First-principles data

Pb substituting for Zn (PbZn) in OZn (charge +1, spin 1/2, about C3v symmetry, nucleus: O with 4 Zn at 1.98 to 2.02 Å, 3.16 Å from the atom with the most spin) was studied in r2SCAN on HSE06 geometries, where its quadrupole coupling eQVzz/h of ¹⁷O equals 0.40 MHz and its net spin on the atom (in its Voronoi cell) equals 0.012 electrons. Within r2SCAN on HSE06 geometries, Y substituting for Hf (YHf) in ordered Hf0.5Zr0.5O2 (No. 7) (polar orthorhombic phase, Hf and Zr in alternate (001) planes, charge +1, spin 1, about C1 symmetry, nucleus: O with 2 Zr at 2.11 to 2.16 Å, 1 O at 2.29 Å and 1 Y at 2.35 Å, 4.38 Å from the atom with the most spin) (remark: a lower, rearranged state exists; the defect's images may have set the spin's place) is found to have a quadrupole coupling eQVzz/h of ¹⁷O of -7.83 MHz and a net spin on the atom (in its Voronoi cell) of 0.490 electrons. Within r2SCAN on HSE06 geometries, Ni substituting for Sn (NiSn) in rutile O2Sn (No. 136) (charge -2, spin 1, about D2h symmetry, nucleus: O with 2 Sn at 1.99 to 2.01 Å and 1 Ni at 2.09 Å, 2.09 Å from the atom with the most spin, mean of 4 alike) is found to have a quadrupole coupling eQVzz/h of ¹⁷O of 5.99 MHz and a net spin on the atom (in its Voronoi cell) of 0.042 electrons. S substituting for O neighboring N substituting for O (SO–NO) in monoclinic Ga2O3 (charge 0, spin 1/2, on the O site with 3 Ga at a mean 1.91 Å and the O site with 3 Ga at a mean 1.87 Å, about C1 symmetry, nucleus: O with 3 Ga at 1.85 to 1.97 Å, 2.64 Å from the atom with the most spin) was studied in r2SCAN on HSE06 geometries (remark: this charge is never the stable one), where its quadrupole coupling eQVzz/h of ¹⁷O equals 5.20 MHz and its net spin on the atom (in its Voronoi cell) equals 0.068 electrons. An O interstitial neighboring S substituting for O (O_i–S_O) in quartz (O2Si) (No. 154) (charge -1, spin 1/2, about C1 symmetry, nucleus: O with 2 Si at 1.57 to 1.71 Å, 2.72 Å from the atom with the most spin) was studied in r2SCAN on HSE06 geometries (remark: this charge is never the stable one), where its quadrupole coupling eQVzz/h of ¹⁷O equals -5.11 MHz and its net spin on the atom (in its Voronoi cell) equals 0.017 electrons. Within r2SCAN on HSE06 geometries, Cr on Zr's site in monoclinic ZrO2 (P21/c) (charge -1, spin 3/2, about C1 symmetry, nucleus: O with 1 Cr at 1.94 Å and 2 Zr at 2.05 to 2.07 Å, 1.94 Å from the atom with the most spin) is found to have a quadrupole coupling eQVzz/h of ¹⁷O of -1.93 MHz and a net spin on the atom (in its Voronoi cell) of 0.013 electrons. Within r2SCAN on HSE06 geometries, interstitial W in α-Al2O3 (R-3c) (charge +2, spin 1, about S6 symmetry, nucleus: O with 4 Al at 1.89 to 2.17 Å and 1 W at 2.08 Å, 2.08 Å from the atom with the most spin, mean of 6 alike) is found to have a quadrupole coupling eQVzz/h of ¹⁷O of 1.36 MHz and a net spin on the atom (in its Voronoi cell) of 0.081 electrons. Zr substituting for La neighboring N substituting for O (ZrLa–NO) in A-type La2O3 (charge +3, spin 1/2, on the O site with 4 La at a mean 2.39 Å, about C1 symmetry, nucleus: O with 1 Zr at 2.14 Å and 4 La at 2.70 to 2.94 Å, 2.73 Å from the atom with the most spin) was studied in r2SCAN on HSE06 geometries, where its quadrupole coupling eQVzz/h of ¹⁷O equals 1.21 MHz and its net spin on the atom (in its Voronoi cell) equals 0.025 electrons.